DFT results

When a C atom (bonded to 2 F and C, and to Hf of the surface) of intact adsorbed hexafluorobutadiene on bare, unpassivated (1̄11) surface of the monoclinic polymorph of HfO₂ (θ = 0.76 nm⁻²) is calculated with r²SCAN ΔSCF on r²SCAN+rVV10 geometries (remark: its lab check passed, but had no case like this; at best metastable, as a reacted form is lower), the binding energy E_b of the carbon 1s level with respect to the vacuum level of the surface without adsorbates (calibrated to one measured line) is 293.21 eV.

When a C atom (bonded to 3 H and In; one of 2 alike) of intact adsorbed InMe2Cl on (101) face of alpha-cristobalite SiO₂ carrying 4.9 hydroxyls per square nanometre as single silanols (θ = 0.61 nm⁻²) is calculated with r²SCAN ΔSCF on r²SCAN+rVV10 geometries (remark: its lab check passed, but had no case like this), the binding energy E_b of the carbon 1s level with respect to the vacuum level of the surface without adsorbates (calibrated to one measured line) is 289.37 eV.

We ran r²SCAN ΔSCF on r²SCAN+rVV10 geometries on a C atom (in CF2; bonded to 2 F, and to Cl and Si of the surface) of reacted CF2 (turned into CClF2 (with Cl from the slab, on Si)) on Si(111):Cl with a single Cl on every topmost Si atom (θ = 0.87 nm⁻²) (remark: other products may be lower) and found that its binding energy E_b of the carbon 1s level with respect to the vacuum level of the surface without adsorbates (calibrated to one measured line) is 294.90 eV.

We ran PBEsol ΔSCF on r²SCAN+rVV10 geometries on a C atom (bonded to 3 H and N; C-N 1.47 Å; one of 3 alike) of intact adsorbed Hf(NEtMe)4 on Ru(0001), with a quarter layer of O in hcp hollows (2×2) (coverage 0.57 per nm²) (remark: its lab check passed, but had no case like this) and found that its C 1s binding energy (referenced to the Fermi level, calibrated to one measured line) is 285.06 eV.

We ran r²SCAN ΔSCF on r²SCAN+rVV10 geometries on a C atom (in C2H5; bonded to 3 H and C) of reacted ZnEt2 (split into C2H5Zn (on Ga and O) and C2H5 (on Ga)) on bare β-Ga₂O₃ (010) surface (θ = 0.73 nm⁻²) (remark: its lab check passed, but had no case like this; the surface is metastable, as it has a lower form; other products may be lower) and found that its binding energy E_b of the carbon 1s level with respect to the vacuum level of the surface without adsorbates (calibrated to one measured line) is 290.58 eV.

When a C atom (bonded to 3 H and C; one of 2 alike) of intact adsorbed acetylacetone (enol) on pristine GaN(101̄0) (θ = 1.01 nm⁻²) is calculated with HSE06 ΔSCF on r²SCAN+rVV10 geometries (remark: its lab check passed, but had no case like this; at best metastable, as a reacted form is lower), the binding energy E_b of the carbon 1s level with respect to the vacuum level of the surface without adsorbates (calibrated to one measured line) is 289.55 eV.

We ran PBEsol ΔSCF on r²SCAN+rVV10 geometries on a C atom (in CO; bonded to O, and to 3 Ir of the surface) of the adsorbed product of the step CCTBA → CO* + C11H10Co2O5* (CCTBA dissociates at its Co-C bond) on bare Ir(111) (coverage 0.98 per nm²) (remark: its lab check passed, but had no case like this; the product may have lower forms) and found that its C 1s binding energy (referenced to the Fermi level, calibrated to one measured line) is 285.60 eV.

When a C atom (bonded to 2 H and 2 C) of intact adsorbed EtCOOH on TaN(100) (cubic, clean, distorted) (θ = 0.65 nm⁻²) is calculated with r²SCAN ΔSCF on r²SCAN+rVV10 geometries (remark: its lab check passed, but had no case like this; the thin slab distorts; the surface is metastable, as it has a lower form; the slab is probably too thin, so it may be 0.4 eV off; at best metastable, as a reacted form is lower; the hole is probably overscreened in this small cell), the C 1s binding energy (referenced to the Fermi level, calibrated to one measured line) is 286.13 eV.